Simulation summary

r2SCAN predicts that Hf2ZrP (P4_2/n, tetragonal) has a G of 77 GPa and a Young's modulus of 196 GPa. r2SCAN+U+rVV10 predicts that Ni3Fe2(SeO3)6·2H2O (P-1, triclinic) has a G of 33 GPa and a Young's modulus of 81 GPa. r2SCAN gives Hf3NiGe3 (C2/m, monoclinic) a G of 80 GPa and a Young's modulus of 205 GPa. r2SCAN gives Rb2Al2Sb2O7 (P-3m1) a G of 26 GPa and a Young's modulus of 67 GPa. r2SCAN gives Rh6TlSb4 (P-6m2, hexagonal) a G of 39 GPa and a Young's modulus of 109 GPa. r2SCAN predicts that Y6BiS3 (P2_1/m, monoclinic) has a G of 37 GPa and a Young's modulus of 94 GPa. r2SCAN predicts that CaAu2Sn3 (C2/m, monoclinic) has a G of 19 GPa and a Young's modulus of 51 GPa. r2SCAN gives BaPd2Se4 (P2_1/m, monoclinic) a G of 17 GPa and a Young's modulus of 44 GPa. r2SCAN+rVV10 gives Ho2NiSb4 (P-4m2) a G of 40 GPa and a Young's modulus of 103 GPa. r2SCAN+rVV10 predicts that Ba3ZnGe2 (Pnma, orthorhombic) has a G of 14 GPa and a Young's modulus of 35 GPa. r2SCAN gives GdRh3B (Pm-3m, cubic) a G of 89 GPa and a Young's modulus of 231 GPa. r2SCAN gives Bi3VO7 (P-1, triclinic) a G of 27 GPa and a Young's modulus of 64 GPa. r2SCAN predicts that CdThMo3O12 (P6_3/m, hexagonal) has a G of 29 GPa and a Young's modulus of 69 GPa. r2SCAN gives LiYNi2Ge2 (P-3m1, trigonal) a G of 54 GPa and a Young's modulus of 139 GPa. r2SCAN predicts that Ba2Cd2(PO4)2(TeO3) (P21/c) has a G of 20 GPa and a Young's modulus of 54 GPa. r2SCAN predicts that CaC2-type cerium dicarbide has a G of 41 GPa and a Young's modulus of 105 GPa.